Q: What does HSE06@PBE give for a (11-20) film of InGaAlAs3 (about 8 Å thick (on the ordered crystal's own axes), with Sb for the outermost As)?
A: The computed band gap is 1.57 eV.

Q: What does DFT-PBEsol give for the (100) surface of AsBaNi2P [I4mm] (slab thickness = 7.9 Å)?
A: The computed band gap is 0.00 eV.